First-principles data

CsLi2(OH)3 [P21/m] by r²SCAN + SOC -> valence-band spin-splitting energy 0.00 meV, VB spin-splitting coefficient α 0.00 eV Å, energy separation of the spin-split conduction bands 0.00 meV, spin-splitting strength α in the conduction band 0.00 eV Å
ordered ScTe0.5Se0.5 [#194] by DFT (r2SCAN) -> Fermi-level DOS including spin-orbit effects 0.37 per eV per atom
BiCs5O [#71] by r²SCAN + SOC -> valence-band spin-splitting energy 0.00 meV, VB spin-splitting coefficient α 0.00 eV Å, energy separation of the spin-split conduction bands 0.00 meV, spin-splitting strength α in the conduction band 0.00 eV Å
Co6MoV [#123] by DFT (r2SCAN) -> CIELAB lightness 86, CIE 1976 a* coordinate 0.00, CIE b* 1, CIELAB chroma C* 1
NbAcCa2N4 [#31] by DFT (r2SCAN) -> electron DOS effective mass 0.80 m_0, 300 K effective density of conduction-band states NC 1.8e+19 cm^-3, E_CB2 − E_CB1 0.14 eV, effective hole mass 1.8 m_0, hole density-of-states effective mass 2.4 m_0, valence-band effective DOS at 300 K 9.1e+19 cm^-3
AcNd2Tl3Te6 [#12] by r²SCAN+rVV10 -> mh* (4° from c*) 0.22 m_0, hole effective mass perpendicular to that direction 0.27 m_0
AgRhLa2 [#160] by DFT (r2SCAN) -> NN La–Rh separation 2.87 angstrom, NN La–Ag separation 3.25 angstrom
RhIr2O6 [P321] by DFT (r2SCAN) -> worst-axis ρ0λ 53.4 ×10⁻¹⁶ Ω m², spin polarization of the current 5 %
C9H21Cl2N3OPt [#2] by r²SCAN+rVV10 shifted to the HSE06 gap -> lowest photon energy with direct absorption coefficient α_dir ≥ 1 μm⁻¹ 5.13 eV, theoretical E_onset − Eg 0.82 eV, lowest photon energy with direct absorption coefficient α_dir ≥ 10 μm⁻¹ 6.28 eV, absorption coefficient at 589 nm from direct transitions 0.00 per μm, η_max of an ideal 0.5 μm thick solar cell (direct transitions only) 0.0 %
BaSb2 [#11] by r²SCAN+rVV10 -> elastic stiffness constant C11 59.4 GPa, elastic stiffness constant C12 27.1 GPa, elastic stiffness constant C13 25.9 GPa, elastic stiffness constant C22 70.9 GPa, elastic stiffness constant C23 22.7 GPa, elastic stiffness constant C33 38.3 GPa
Sc3As2P [#164] by DFT (r2SCAN) -> K0 95 GPa
CeSi3N5 [#19] by DFT (r2SCAN) -> elastic stiffness constant C11 351 GPa, elastic stiffness constant C12 114 GPa, elastic stiffness constant C13 109 GPa, elastic stiffness constant C22 350 GPa, elastic stiffness constant C23 112 GPa, elastic stiffness constant C33 223 GPa
Os3RuK2O12 [#5] by DFT (r2SCAN) -> Fermi-level DOS including spin-orbit effects 0.29 per eV per atom, cohesive energy with SOC 4.94 eV atom⁻¹
Ca3Bi2Sb [P63/mcm] by r²SCAN+rVV10 -> CIELAB lightness 68, CIE 1976 a* coordinate 10, CIE b* -3, CIELAB chroma C* 11
PaLaSr2O6 [#14] by DFT (r2SCAN) -> electron DOS effective mass 15 m_0, 300 K effective density of conduction-band states NC 1.4e+21 cm^-3, E_CB2 − E_CB1 0.00 eV, effective hole mass 2.7 m_0, hole density-of-states effective mass 5.3 m_0, valence-band effective DOS at 300 K 3e+20 cm^-3
AgCN [R3m] by r²SCAN+rVV10 -> theoretical bandgap 3.10 eV